First-principles data

amorphous ternary oxide containing gallium and zinc in a mole ratio of 1 to 1, O atom (bonded to 2 Ga and 1 Zn; 3.85 Å from the defect) at interstitial H (charge +1; as a hydroxyl; nearest metals Ga at 2.4 Å, Ga at 2.5 Å, Ga at 2.6 Å, Zn at 2.9 Å and Zn at 3.1 Å); LAK on r2SCAN geometries (remark: such values missed their lab check; a learned potential made the glass; includes a lasting rearrangement of the glass); C_Q(¹⁷O): 4.55 MHz
amorphous Ga-Zn oxide (Ga:Zn = 1:5), O atom (bonded to 1 Ga and 3 Zn; 2.85 Å from the defect) at interstitial H (charge -1; as H on metal; nearest metals Zn at 1.6 Å, Ga at 2.6 Å, Zn at 2.7 Å, Zn at 3.0 Å and Ga at 3.0 Å); LAK on r2SCAN geometries (remark: such values missed their lab check; a learned potential made the glass; usually not the lowest form at this charge; includes a lasting rearrangement of the glass); C_Q(¹⁷O): 2.82 MHz
amorphous ternary oxide containing indium and zinc in a mole ratio of 2 to 1, O atom (bonded to 2 In and 2 Zn at 1.99 to 2.25 Å), pristine, quenched model 8; HSE06 on r2SCAN geometries (remark: such values missed their lab check; a learned potential made the glass); C_Q(¹⁷O): 4.81 MHz
amorphous mixed oxide of indium, gallium and zinc in the atomic proportions 1:3:6, O atom (bonded to 1 In, 1 Ga and 2 Zn; 2.70 Å from the defect) at interstitial H (charge -1; as H on metal; nearest metals Zn at 1.7 Å, Ga at 1.9 Å, Ga at 2.8 Å, In at 2.8 Å and Zn at 2.9 Å); HSE06 on r2SCAN geometries (remark: such values missed their lab check; a learned potential made the glass; usually not the lowest form at this charge); C_Q(¹⁷O): 1.84 MHz
amorphous mixed oxide of indium, gallium and zinc in the atomic proportions 2:1:2, O atom (bonded to 3 In and 1 Zn at 2.07 to 2.20 Å), pristine, quenched model 5; HSE06 on r2SCAN geometries (remark: such values missed their lab check; a learned potential made the glass); C_Q(¹⁷O): -3.13 MHz
amorphous ternary oxide containing gallium and zinc in a mole ratio of 5 to 1, O atom (bonded to 2 Ga and 1 Zn; 3.88 Å from the defect) at interstitial H (charge -1; as a hydroxyl; nearest metals Ga at 2.3 Å, Ga at 2.4 Å, Ga at 2.6 Å, Zn at 2.7 Å and Ga at 3.1 Å); r²SCAN (remark: such values missed their lab check; a learned potential made the glass; metals trap two of the electrons); C_Q(¹⁷O): 5.83 MHz; electric-field-gradient (EFG) asymmetry η: 0.16
amorphous In-Ga-Zn oxide (In:Ga:Zn = 2:3:1), O atom (bonded to 2 In, 1 Ga and 1 Zn; 3.04 Å from the defect) at an O vacancy (charge 0; the missing O was bonded to 1 In and 2 Ga; nearest metals Ga at 1.7 Å, Ga at 1.8 Å, In at 2.6 Å, In at 3.2 Å and Zn at 3.5 Å); r²SCAN (remark: such values missed their lab check; a learned potential made the glass); C_Q(¹⁷O): 3.85 MHz; electric-field-gradient (EFG) asymmetry η: 0.70
amorphous In-Ga-Zn oxide (In:Ga:Zn = 1:2:1), O atom (bonded to 1 Ga and 2 Zn at 1.82 to 1.96 Å), defect-free, quenched sample 6; r²SCAN (remark: such values missed their lab check; a learned potential made the glass); C_Q(¹⁷O): 4.50 MHz; electric-field-gradient (EFG) asymmetry η: 0.78
amorphous In-Ga oxide (In:Ga = 1:2), O atom (bonded to 1 In and 2 Ga; 3.69 Å from the defect) at interstitial H (charge +1; as a hydroxyl; nearest metals Ga at 2.3 Å, Ga at 2.4 Å, In at 2.8 Å, Ga at 3.0 Å and Ga at 3.0 Å); r²SCAN (remark: such values missed their lab check; a learned potential made the glass); C_Q(¹⁷O): 5.33 MHz; electric-field-gradient (EFG) asymmetry η: 0.23
amorphous mixed oxide of indium, gallium and zinc in the atomic proportions 4:1:1, O atom (bonded to 3 In; 3.34 Å from the defect) at interstitial H (charge -1; as H on metal; nearest metals Zn at 1.7 Å, In at 1.9 Å, In at 3.1 Å, Zn at 3.2 Å and In at 3.2 Å); LAK on r2SCAN geometries (remark: such values missed their lab check; a learned potential made the glass; usually not the lowest form at this charge); C_Q(¹⁷O): 3.09 MHz
melt-quenched amorphous InGaZnO$_{4}$ (quench rate 3 K/ps), O atom (bonded to 2 In and 2 Zn; 3.55 Å from the defect) at interstitial H (charge +1; as a hydroxyl; nearest metals Ga at 2.4 Å, Zn at 2.5 Å, In at 2.6 Å, In at 3.1 Å and Zn at 3.1 Å); r²SCAN (remark: such values missed their lab check; a learned potential made the glass); C_Q(¹⁷O): 3.96 MHz; electric-field-gradient (EFG) asymmetry η: 0.41
amorphous ternary oxide containing indium and gallium in a mole ratio of 2 to 1, O atom (bonded to 2 In and 1 Ga; 3.03 Å from the defect) at interstitial H (charge +1; as a hydroxyl; nearest metals Ga at 2.4 Å, In at 2.6 Å, Ga at 2.8 Å, Ga at 2.9 Å and In at 3.0 Å); HSE06 on r2SCAN geometries (remark: such values missed their lab check; a learned potential made the glass); C_Q(¹⁷O): 5.59 MHz
amorphous mixed oxide of indium, gallium and zinc in the atomic proportions 1:1:4, O atom (neighbours Ga at 1.94 Å (which has 4 O), Zn at 1.97 Å (4 O), Zn at 2.06 Å (4 O), Zn at 2.13 Å (4 O); 2.93 Å from the defect) at an O vacancy holding one H (charge +1; as H on metal; the missing O was bonded to 1 Ga and 2 Zn; nearest metals Ga at 1.8 Å, Zn at 2.1 Å, Zn at 2.8 Å, Zn at 3.2 Å and Zn at 3.3 Å); r²SCAN (remark: such values missed their lab check; a learned potential made the glass); C_Q(¹⁷O): 2.70 MHz; electric-field-gradient (EFG) asymmetry η: 0.44
amorphous In-Zn oxide (In:Zn = 1:5), O atom (bonded to 5 Zn; 3.41 Å from the defect) at an O vacancy with one H 2.3 Å away (charge -1; as H on metal; the missing O was bonded to 1 In and 4 Zn; the metals nearest to the vacant site are Zn at 1.5 Å, Zn at 1.7 Å, Zn at 2.0 Å, Zn at 2.4 Å and In at 2.4 Å); LAK on r2SCAN geometries (remark: such values missed their lab check; a learned potential made the glass; it may ionize in a larger cell; metals trap two of the electrons, and in HSE06 such forms are almost never as stable as charge +1); C_Q(¹⁷O): -0.86 MHz
amorphous ternary oxide containing indium and zinc in a mole ratio of 1 to 3, O atom (bonded to 1 In and 3 Zn at 1.98 to 2.07 Å), pristine, quenched model 5; HSE06 on r2SCAN geometries (remark: such values missed their lab check; a learned potential made the glass); C_Q(¹⁷O): 3.85 MHz
amorphous mixed oxide of indium, gallium and zinc in the atomic proportions 3:2:1, O atom (bonded to 4 In; 2.51 Å from the defect) at interstitial H (charge -1; as H on metal; nearest metals In at 1.9 Å, In at 2.2 Å, In at 2.7 Å, In at 2.8 Å and Ga at 2.9 Å); HSE06 on r2SCAN geometries (remark: such values missed their lab check; a learned potential made the glass; usually not the lowest form at this charge); C_Q(¹⁷O): 2.69 MHz
amorphous ternary oxide containing indium and gallium in a mole ratio of 1 to 5, O atom (bonded to 2 In and 2 Ga; 3.35 Å from the defect) at an O vacancy holding one H (charge -1; as H on metal; the missing O was bonded to 1 In and 2 Ga; nearest metals Ga at 1.7 Å, In at 1.8 Å, Ga at 2.2 Å, Ga at 3.2 Å and Ga at 3.3 Å); r²SCAN (remark: such values missed their lab check; a learned potential made the glass; metals trap two of the electrons, and in HSE06 such forms are almost never as stable as charge +1); C_Q(¹⁷O): -1.59 MHz; electric-field-gradient (EFG) asymmetry η: 0.87
amorphous In-Ga-Zn oxide (In:Ga:Zn = 3:1:1), O atom (bonded to 3 In and 1 Ga; 2.54 Å from the defect) at an O vacancy holding two H (charge 0; as two H on metals; the missing O was bonded to 4 In; nearest metals In at 2.1 Å, In at 2.2 Å, In at 2.4 Å, In at 2.6 Å and In at 3.8 Å); r²SCAN (remark: such values missed their lab check; a learned potential made the glass; the structure isn't a minimum in HSE06); C_Q(¹⁷O): 2.60 MHz; electric-field-gradient (EFG) asymmetry η: 0.66
amorphous mixed oxide of indium, gallium and zinc in the atomic proportions 1:3:2, O atom (bonded to 3 Ga; 2.96 Å from the defect) at an O vacancy (charge 0; the missing O was bonded to 1 In and 2 Ga; nearest metals Ga at 1.8 Å, In at 1.8 Å, Ga at 2.8 Å, Ga at 3.3 Å and Zn at 3.3 Å); LAK on r2SCAN geometries (remark: such values missed their lab check; a learned potential made the glass); C_Q(¹⁷O): 4.55 MHz
amorphous mixed oxide of indium, gallium and zinc in the atomic proportions 2:1:3, O atom (bonded to 3 In and 1 Zn; 2.49 Å from the defect) at interstitial H (charge +1; as a hydroxyl; nearest metals Zn at 2.4 Å, In at 2.5 Å, Zn at 2.7 Å, In at 2.7 Å and Ga at 3.0 Å); HSE06 on r2SCAN geometries (remark: such values missed their lab check; a learned potential made the glass; includes a lasting rearrangement of the glass); C_Q(¹⁷O): 2.89 MHz
amorphous ternary oxide containing gallium and zinc in a mole ratio of 2 to 1, O atom (bonded to 2 Ga and 1 Zn at 1.81 to 1.88 Å), pristine, quenched model 5; HSE06 on r2SCAN geometries (remark: such values missed their lab check; a learned potential made the glass); C_Q(¹⁷O): 4.23 MHz
amorphous mixed oxide of indium, gallium and zinc in the atomic proportions 5:1:6, O atom (bonded to 4 Zn; 3.88 Å from the defect) at interstitial H (charge +1; as a hydroxyl; nearest metals Zn at 2.4 Å, Ga at 2.5 Å, In at 2.7 Å, In at 2.7 Å and In at 3.0 Å); LAK on r2SCAN geometries (remark: such values missed their lab check; a learned potential made the glass; includes a lasting rearrangement of the glass); C_Q(¹⁷O): 2.46 MHz
a-Ga$_{2}$O$_{3}$, O atom (bonded to 3 Ga; 2.76 Å from the defect) at an O vacancy holding one H (charge +1; as H on metal; the missing O was bonded to 3 Ga; nearest metals Ga at 1.7 Å, Ga at 2.1 Å, Ga at 2.3 Å, Ga at 3.3 Å and Ga at 3.3 Å); HSE06 on r2SCAN geometries (remark: such values missed their lab check; a learned potential made the glass); C_Q(¹⁷O): 5.66 MHz
amorphous ternary oxide containing indium and zinc in a mole ratio of 5 to 1, O atom (bonded to 3 In and 1 Zn; 3.52 Å from the defect) at interstitial H (charge -1; as a hydroxyl; nearest metals In at 2.4 Å, In at 2.7 Å, In at 2.8 Å, In at 2.8 Å and Zn at 3.2 Å); r²SCAN (remark: such values missed their lab check; a learned potential made the glass; it may ionize in a larger cell; metals trap two of the electrons, and in HSE06 such forms are almost never as stable as charge +1; includes a lasting rearrangement of the glass); C_Q(¹⁷O): 2.62 MHz; electric-field-gradient (EFG) asymmetry η: 0.59
amorphous mixed oxide of indium, gallium and zinc in the atomic proportions 1:4:1, O atom (bonded to 1 In and 2 Ga; 2.82 Å from the defect) at an O vacancy (charge +2; the missing O was bonded to 2 Ga and 1 Zn; nearest metals Ga at 2.0 Å, Ga at 2.3 Å, Ga at 2.6 Å, Zn at 2.7 Å and In at 3.4 Å); r²SCAN (remark: such values missed their lab check; a learned potential made the glass; includes a lasting rearrangement of the glass); C_Q(¹⁷O): 6.09 MHz; electric-field-gradient (EFG) asymmetry η: 0.47
amorphous mixed oxide of indium, gallium and zinc in the atomic proportions 2:1:1, O atom (bonded to 1 In, 1 Ga and 1 Zn at 1.83 to 2.25 Å), pristine, quenched model 8; HSE06 on r2SCAN geometries (remark: such values missed their lab check; a learned potential made the glass); C_Q(¹⁷O): 5.33 MHz
amorphous mixed oxide of indium, gallium and zinc in the atomic proportions 4:2:3, O atom (bonded to 2 In and 2 Zn; 3.55 Å from the defect) at an O vacancy holding two H (charge 0; as two H on metals; the missing O was bonded to 1 In, 1 Ga and 2 Zn; nearest metals Ga at 1.6 Å, Zn at 1.9 Å, In at 2.5 Å, Zn at 2.7 Å and Zn at 3.4 Å); r²SCAN (remark: such values missed their lab check; a learned potential made the glass); C_Q(¹⁷O): 1.97 MHz; electric-field-gradient (EFG) asymmetry η: 0.88
amorphous mixed oxide of indium, gallium and zinc in the atomic proportions 1:1:2, O atom (bonded to 3 In and 1 Zn; 2.83 Å from the defect) at an O vacancy (charge +2; the missing O was bonded to 2 In and 2 Zn; nearest metals Zn at 2.3 Å, In at 2.3 Å, In at 2.3 Å, Zn at 2.8 Å and Zn at 3.2 Å); HSE06 on r2SCAN geometries (remark: such values missed their lab check; a learned potential made the glass); C_Q(¹⁷O): 1.98 MHz
amorphous ternary oxide containing indium and gallium in a mole ratio of 1 to 1, O atom (neighbours Ga at 1.82 Å (which has 4 O), Ga at 2.08 Å (4 O), In at 2.15 Å (6 O), In at 2.27 Å (6 O); 2.36 Å from the defect) at an O vacancy (charge 0; the missing O was bonded to 1 In and 2 Ga; nearest metals In at 1.5 Å, Ga at 1.8 Å, Ga at 2.5 Å, Ga at 3.0 Å and Ga at 3.6 Å); r²SCAN (remark: such values missed their lab check; a learned potential made the glass); C_Q(¹⁷O): -3.27 MHz; electric-field-gradient (EFG) asymmetry η: 0.20
amorphous Ga-Zn oxide (Ga:Zn = 1:2), O atom (bonded to 4 Zn; 2.98 Å from the defect) at an O vacancy with one H 2.4 Å away (charge -1; as H on metal; the missing O was bonded to 1 Ga and 3 Zn; the metals nearest to the vacant site are Zn at 1.6 Å, Ga at 1.8 Å, Zn at 2.0 Å, Zn at 2.5 Å and Zn at 3.5 Å); HSE06 on r2SCAN geometries (remark: such values missed their lab check; a learned potential made the glass; metals trap two of the electrons, and in HSE06 such forms are almost never as stable as charge +1); C_Q(¹⁷O): -1.57 MHz
amorphous In-Ga-Zn oxide (In:Ga:Zn = 3:1:2), O atom (bonded to 2 In and 1 Ga; 3.22 Å from the defect) at an O vacancy holding one H (charge +1; as H on metal; the missing O was bonded to 1 In and 2 Zn; nearest metals Zn at 1.9 Å, Zn at 2.0 Å, In at 2.1 Å, In at 3.3 Å and Ga at 3.4 Å); LAK on r2SCAN geometries (remark: such values missed their lab check; a learned potential made the glass); C_Q(¹⁷O): 4.43 MHz